We ran r2SCAN+rVV10 on RbMn<sub>2</sub>CuAs<sub>2</sub> (I4/mmm) and found that its total magnetic moment per atom is 0.00 μ_B/atom.

When Na<sub>2</sub>NiPdF<sub>6</sub> (P2<sub>1</sub>/c) is calculated with r2SCAN+U, the formation energy per atom is -2.32 eV per atom.